DFT results

With r²SCAN on HSE06 geometries, we obtain for substitutional tin next to substitutional zinc in Si-I (charge -1, spin 1/2, about C3v symmetry, nucleus: Si with 4 Si at 2.35 to 2.36 Å, 3.91 Å from the atom with the most spin, mean of 3 alike) a net spin on the atom (in its Voronoi cell) of 0.029 electrons.